gaseous Ir(CNMe), name: (methyl isocyanide)iridium / r2SCAN-D4//ωB97X-D3(BJ) (remark: not checked against measurements) / vertical ionization energy 7.44 eV / adiabatic ionization energy 7.47 eV
gaseous tBuCl, name: tert-butyl chloride / PBE0-D3(BJ)//ωB97X-D3(BJ) / vertical ionization energy 10.45 eV
gaseous SOI2, name: diiodooxosulfur / ωB97M-V//ωB97X-D3(BJ) (remark: not checked against measurements) / vertical ionization energy 9.55 eV / adiabatic ionization energy (the cation is rearranged) 9.32 eV / vertical electron affinity 1.67 eV / adiabatic electron affinity 2.84 eV
gaseous In(NCO), name: (isocyanato)indium / ωB97M-V//ωB97X-D3(BJ) (remark: not checked against measurements) / vertical ionization energy 9.66 eV / adiabatic ionization energy 9.31 eV / vertical electron affinity 0.48 eV / adiabatic electron affinity 0.61 eV / anion vertical detachment energy 0.70 eV
gaseous Ta(NtBu)(NEtMe)2, name: (tert-butylimido)bis(ethylmethylamido)tantalum / ωB97M-V//ωB97X-D3(BJ) (remark: not checked against measurements) / vertical ionization energy 6.32 eV / adiabatic ionization energy (the cation is rearranged) 5.68 eV / vertical electron affinity 0.41 eV / adiabatic electron affinity 0.53 eV / anion vertical detachment energy 0.57 eV
gaseous Ta(OMe)4, name: tetramethoxotantalum / ωB97M-V//ωB97X-D3(BJ) (remark: not checked against measurements) / vertical ionization energy 6.56 eV / adiabatic ionization energy 4.50 eV / vertical electron affinity 0.26 eV / adiabatic electron affinity 0.74 eV / anion vertical detachment energy 1.16 eV
gaseous AuCl(PF3), name: chloro(trifluorophosphine)gold / B2GP-PLYP-D3(BJ)//ωB97X-D3(BJ) (remark: not checked against measurements) / vertical ionization energy 10.37 eV / adiabatic ionization energy 10.24 eV / vertical electron affinity 0.25 eV / adiabatic electron affinity 0.96 eV / anion vertical detachment energy 3.79 eV
gaseous TaH3, name: tantalum trihydride / ωB97M-V//ωB97X-D3(BJ) (remark: not checked against measurements) / vertical ionization energy 7.94 eV / adiabatic ionization energy 7.74 eV / vertical electron affinity 0.66 eV / adiabatic electron affinity 0.85 eV / anion vertical detachment energy 1.03 eV
gaseous CrS2, name: chromium disulfide / ωB97M-V//ωB97X-D3(BJ) (remark: not checked against measurements; spin-contaminated) / vertical ionization energy 8.69 eV / anion vertical detachment energy 3.67 eV
gaseous IrCp, name: (cyclopentadienyl)iridium / CCSD(T)//ωB97X-D3(BJ) (remark: not checked against measurements) / vertical ionization energy 6.52 eV / adiabatic ionization energy 6.43 eV / vertical electron affinity 1.15 eV / adiabatic electron affinity 1.26 eV / anion vertical detachment energy 1.36 eV
gaseous WCl5(NHMe), name: pentachloro(methylamido)tungsten / r2SCAN-D4//ωB97X-D3(BJ) (remark: not checked against measurements) / vertical ionization energy 9.49 eV / vertical electron affinity 3.14 eV / adiabatic electron affinity 3.43 eV / anion vertical detachment energy 3.51 eV
gaseous SiCl3I, name: trichloroiodosilane / CCSD(T)//ωB97X-D3(BJ) / vertical ionization energy 10.19 eV / adiabatic ionization energy 9.79 eV